Simulation summary

crystal	space group	method	remark	mixing energy relative to FrPtF6 and FrPtCl6 in the R-3m structure [meV/atom]
FrPtClF5	Cm	r2SCAN-L	doubtful: the cell and its end members may not have kept one structure	-8.542